Calculated properties

HSE06 run on anatase TiO2 (I4_1/amd), N–Y defect pair (N_O–Y_Ti), charge +1, spin 1/2, about Cs symmetry, nucleus: O with 1 N at 1.34 Å and 3 Ti at 2.03 to 2.66 Å, 1.34 Å from the atom with the most spin finished: Fermi contact hyperfine coupling a_iso of ¹⁷O = -33.0 MHz, anisotropic ¹⁷O hyperfine coupling constant b (A∥ = a + 2b) = -52.6 MHz, ¹⁷O quadrupole coupling constant = -10.3 MHz, electric field gradient asymmetry parameter = 0.02, Voronoi spin population of the atom = 0.289 electrons, s-orbital spin population in the atom's PAW sphere = 0.006 electrons
ωB97M-V/SMD//B3LYP-D4 run on Si(OH)F2–OSiH3 + H2O (aqueous Si–O cleavage, SiO2 cluster model), 1 further explicit water, in pure water, associative path (remark: this method missed its lab check; in ωB97M-V/SMD it lies below a neighboring minimum, so is no barrier from that side) finished: free energy of the third activated complex (H transfer) relative to the sum of the individual reactant free energies at 25 °C = 54.4 kJ/mol, G(TS4) − G(separated reactants) for Si-O cleavage at 25 °C = 38.6 kJ/mol
HSE06 on r2SCAN geometries run on amorphous InGaZnO4 quenched at 270 K/ps, O atom (bonded to 2 In, 1 Ga and 1 Zn; to 2 In and 1 Ga without the defect; 3.73 Å from the defect) at an O vacancy with one H 4.0 Å away (charge +1; as H on metal; the missing O was bonded to 1 In and 2 Zn; the metals nearest to the vacant site are Zn at 1.8 Å, In at 2.2 Å, Zn at 2.3 Å, In at 2.8 Å and Ga at 3.1 Å) (remark: such values missed their lab check; a learned potential made the glass; includes a lasting rearrangement of the glass) finished: ¹⁷O NMR quadrupolar coupling parameter C_Q = 5.41 MHz
r2SCAN run on Si diffusion along the Σ5 (001) twist grain boundary in fcc Rh (remark: this method missed its lab check) finished: energy change on segregation from the lowest-energy site in bulk Rh (negative if energetically favourable) = -0.56 eV
HSE06 on r2SCAN geometries run on amorphous GaZnO_x (Ga/Zn = 5/1), O atom (bonded to 2 Ga and 1 Zn; 2.39 Å from the defect) at an O vacancy with one H 2.2 Å away (charge -1; as H on metal; the missing O was bonded to 2 Ga and 1 Zn; the metals nearest to the vacant site are Ga at 1.4 Å, Ga at 1.6 Å, Zn at 2.4 Å, Ga at 2.7 Å and Zn at 3.1 Å) (remark: such values missed their lab check; a learned potential made the glass; metals trap two of the electrons) finished: ¹⁷O NMR quadrupolar coupling parameter C_Q = 5.91 MHz
DD-PBE0 on HSE06 geometries run on m-ZrO2, Mg–N defect pair (Mg_Zr–N_O), charge 0, spin 1/2, on the O site with 3 Zr at a mean 2.09 Å, about C1 symmetry, nucleus: Zr with 6 O at 2.05 to 2.31 Å and 1 N at 2.26 Å, 2.26 Å from the atom with the most spin finished: ⁹¹Zr quadrupole coupling constant C_Q = -30.0 MHz, Voronoi spin population of the atom = -0.003 electrons
rev-vdW-DF2//r2SCAN+rVV10 run on originally adsorbate-free β-Si3N4(10-10) with 2.3 × 10¹⁴ N atoms/cm² each replaced by 3 Br, removal of one surface atom as SiBr4(g), surface area of 1.32 nm² per cell (remark: not checked against measurements; a rebuilt layer, which a real surface needn't reach; an upper bound) finished: removal energy at the easiest site found, with any ligands taken from the surface = 6.30 eV
HSE06 ΔSCF on r2SCAN geometries run on amorphous GaZnO_x (Ga/Zn = 1/1), metal atom (of those within 4 Å) whose 1s level changes most at interstitial H (charge +1) (remark: not checked against measurements; a learned potential made the glass; without the cell's charged background, about 0.2 eV higher per unit of positive charge; some sites include a lasting rearrangement of the glass) finished: mean shift in Ga 2p core-electron binding energy (ΔCEBE) across 18 sites where the atom is gallium, measured from that element's average in the defect-free film = 0.33 eV, Ga 2p BE shift vs. the defect-free film's Ga mean (lowest of 18 Ga sites) = -0.42 eV, ΔBE(Ga 2p) relative to the Ga mean in the defect-free film (max of 18 Ga sites) = 0.78 eV, mean Ga 2p core-level binding-energy shift over the 14 sites bonded to 4 O (relative to the Ga mean in the defect-free film) = 0.29 eV, mean Ga 2p core-level binding-energy shift over the 4 sites bonded to 5 O (relative to the Ga mean in the defect-free film) = 0.45 eV, mean shift in Zn 2p core-electron binding energy (ΔCEBE) across 14 sites where the atom is zinc, measured from that element's average in the defect-free film = 0.38 eV
ωB97M-V with measured sublimation enthalpies and rev-vdW-DF2's formation energy of the solid run on Ti(CH3CH(CH3)O)4(g) + 4SiH2I2(g) = TiSi2(s) + 2SiI4(g) + 4CH3C(CH3)O(g) + 6H2(g) (remark: this method missed its lab check) finished: enthalpy of reaction at 298 K = 4.14 eV
PBEsol ΔSCF on r2SCAN+rVV10 geometries run on adsorbate-free β-Ga2O3(010), surface Ga atom (bonded to 3 O, and to Cl of the adsorbate; 0.3 Å below the adsorbate-free surface's top heavy atom; one of 5 alike) beside reacted TaCl5 (split into Cl4Ta (on Ga and O) and Cl (on Ga)), at a coverage of 0.73/nm² (remark: its lab check passed, but had no case like this; the surface is metastable, as it has a lower form; other products may be lower) finished: gallium 2p3/2 core-electron binding energy shift (ΔCEBE) from the same level in the substrate = 0.24 eV
r2SCAN ΔSCF on r2SCAN+rVV10 geometries run on Ti(0001) (clean surface), Si atom (in C6H12NSi2; bonded to N and 3 C; one of 2 alike) of reacted SiMe3(NHSiMe3) (split into C6H12NSi2 (on Ti) and 7 × H (on Ti)), at a coverage of 0.84/nm² (remark: its lab check passed, but had no case like this; other products may be lower) finished: E_B(Si 2p3/2) (E_F = 0, calibrated to one experimental line) = 100.63 eV
harmonic transition-state theory on RPBE//rev-vdW-DF2 run on the reaction Co(acac)3* + O* → Co(CH3C(O)CHC(CH2)O)(acac)2* + OH* on Co(0001), acac: acetylacetonate (remark: the barrier may be far too high, as the path may not begin at the reactant's lowest pose; only an estimate, as no saddle converged) finished: log10 of the forward rate constant in site⁻¹ s⁻¹ at 200 °C and unit coverages = 3.1, log10 of the forward rate constant in site⁻¹ s⁻¹ at 300 °C and unit coverages = 4.8, log10 of the forward rate constant in site⁻¹ s⁻¹ at 400 °C and unit coverages = 6.0, log10 of the reverse rate constant in s⁻¹ at 300 °C, per site at unit coverages = 5.7
TASK run on near-interface V_As at the cation-terminated In0.5Ga0.5As(001)/Al2O3 interface, 7.9 Å deep in In0.5Ga0.5As, measured from interface 1 (upper cation-terminated (001) face of In0.5Ga0.5As against Al2O3), 2 Ga + 2 In neighbours (remark: one site in one model; not converged with the cell's size; the same calculation in HSE06 missed its lab check) finished: thermodynamic charge-state transition energy (+1/-1) from the valence band top of In0.5Ga0.5As = 0.63 eV
RPBE run on Hf segregated at the Σ9 (221)[1-10] symmetric tilt grain boundary in bcc Mo, one solute per 0.89 nm² of boundary area (remark: only its sign in r2SCAN was checked against measurements) finished: solute-induced change in the work of separation per solute atom in the Rice-Wang model, lowest-energy site on either fracture surface (negative = embrittling) = 0.44 eV
rev-vdW-DF2 run on reaction Al(acac)Cl* → AlCl* + acac* on Al/Cu-terminated θ-CuAl2(101), acac: acetylacetonate (remark: this method puts whole depositions too far uphill) finished: reaction energy for separately adsorbed reactants and products = 0.76 eV
r2SCAN run on fluorine replacing O at the (101) twin boundary in monoclinic HfO2, replacing O 0.2 Å from the boundary plane, charge state of +1, 0.82 nm² of boundary per solute (remark: not checked against measurements; no finite-size charge correction) finished: segregation energy relative to a substitutional site in bulk HfO2 (negative = favorable segregation) = -0.18 eV